DFT results

SnSi7 (I-42m) was studied in PBEsol on HSE06 bands+SOC (remark: doubtful), where its isotropically averaged electron mobility μ_e at 300 K equals 1333 cm²/Vs, its ab-plane electron mobility μ_e at T = 300 K equals 1324 cm²/Vs, its μ_e,∥c (300 K) equals 1352 cm²/Vs, its average in-plane electron mobility at 300 K (strain plane) equals 1324 cm²/Vs, its electron mobility perpendicular to the strained plane at 300 K equals 1352 cm²/Vs and its directionally averaged hole mobility at 300 K equals 1493 cm²/Vs.